DFT results

The etch step (*Si)(*SiH)2Si• + C2F6(g) → (*Si)(*SiH)2SiF + CF3(CF2)(g) (the dangling bond taking F from C2F6) on H-terminated Si(110) (one H per surface Si atom) (1.25 nm² cell) was studied in r2SCAN+rVV10 (remark: this method missed its lab check on barriers; semilocal DFT tends to lower or remove radicals' barriers), where its ΔE‡ relative to the adsorbed reactants equals 1.07 eV, its E(TS) − E(separated reactants) equals 0.89 eV, its E_a,rev (from adsorbed products) equals 1.62 eV and its effective barrier (largest energy rise from an earlier to a later state along the pathway, including desorption) equals 1.07 eV.
Within HSE06-D3(BJ)//r2SCAN+rVV10 with a ωB97M-V cluster correction, the etch step (*O)SiF3 + ClF3(g) → *OClF2 + SiF4(g) (ClF3 breaking the last Si-O back bond; once the site has reacted with 2 HF) on F/α-cristobalite SiO2(101) at a coverage of 4.9 nm⁻² (1.63 nm² cell) (remark: r2SCAN+rVV10 missed its lab check on barriers; a higher saddle may lie on the way; a lower path may exist; other bonds change too; the saddle may be that of another motion) is found to have a ΔE‡ relative to the adsorbed reactants of 1.21 eV, an E(TS) − E(separated reactants) of 0.83 eV, an E_a,rev (from adsorbed products) of 1.08 eV and an effective barrier (largest energy rise from an earlier to a later state along the pathway, including desorption) of 1.21 eV.